Computed values

Crystal; Symmetry; System; measured; Method; Remark; Result
HfSi2GeO8; P-1, #2; at a pressure of 12 GPa; -; LAK; -; mh* (harmonic average over directions) 1.568 m₀
Au4InBi; R3, #146; [0001] axis strained uniaxially by +1.5%; -; PBEsol; -; lowest ω_opt(Γ) (< 0 if imaginary) -28.47 cm^-1
BiGa2N3; P3m1; on the lattice of InGa2N3; -; WC; -; computed bandgap 0.0 eV
CdGa2As2; Cmmm, #65; at a pressure of 2 GPa; -; r²SCAN+D3(BJ); doubtful; density of states within about 0.2 eV of the Fermi energy 0.368 states/eV per atom
ordered InTe0.5Se0.25S0.25; P3m1, #156; [11-20] axis strained uniaxially by -1%; -; PET-OMat-S+D3(BJ) (machine-learned potential); -; average volume per atom 31 Å³ per atom
Nb4PtZn; C2/m, #12; -; -; PBEsol; -; formation enthalpy -0.1 eV per atom
In2GaSb3; I-4m2, #119; -; -; PBE+D3; -; average volume per atom 34 Å³ per atom
GeSi2N4; P21/m, #11; +2% (001) biaxial strain; -; PBE; -; "a 7.949 angstrom; unit cell dimension b 3.045 angstrom; lattice constant c 7.776 angstrom; crystal density 3.785 g/cm3; avg. NN distance rNN 1.766 angstrom; shortest Ge nearest-neighbour distance 1.843 angstrom"
TiWN2; R-3m, #166; -; -; LDA; doubtful: it includes the strain energy of another functional's geometry; formation enthalpy -1.2 eV per atom
AgLi7O4; R-3m, #166; -; -; PBE; doubtful; electron effective mass m* 0.86 m₀
RbLuSe2; R-3m; -; -; PW91; -; computed bandgap 2.0 eV
NbMo3; Pm-3n, #223; -; -; PBEsol; -; average volume per atom 16 Å³ per atom
SrPt2As2; P4/nmm, #129; +3% (001) biaxial strain; unstrained SrPt2As2 (CaBe2Ge2 type, P4/nmm): band gap 0 eV (a metal, no gap); LDA; -; computed bandgap 0.0 eV
InSe; -; sheet, +1.5% biaxial strain in its plane; -; PW91; -; electron effective mass m* 0.17 m₀
Bi2O2Te; I4/mmm; -; -; r2SCAN; -; formation enthalpy -1.0 eV per atom
RuCo3Si8; C2/m, #12; -; -; LDA; -; density of states within about 0.4 eV of the Fermi energy 0.438 states/eV per atom